Computed values

At the LAK on r²SCAN geometries level, an O atom (bonded to 1 In and 2 Ga; 3.09 Å from the defect) at an O vacancy (charge +2; the missing O was bonded to 1 In and 2 Ga; nearest metals Ga at 1.9 Å, Ga at 2.0 Å, In at 2.4 Å, Ga at 3.3 Å and Ga at 3.5 Å) in a-InGaZnO4 at a low density of 4.75 g/cm³ (remark: such values missed their lab check; a learned potential made the glass) shows a quadrupole coupling C_Q of ¹⁷O of 5.72 MHz.